First-principles data

Task: estimate the HSE result for As on Ga's site near the interface of Al2O3 on cation-terminated In0.5Ga0.5As(001) (9.3 Å into the In0.5Ga0.5As from interface 2, the lower cation-terminated (001) face of In0.5Ga0.5As against Al2O3) (remark: one site in one model; shallow levels aren't counted).
Answer: stable charge with the Fermi level at the VBM of In0.5Ga0.5As 2 e and stable charge with the Fermi level at the CBM of In0.5Ga0.5As 0.00 e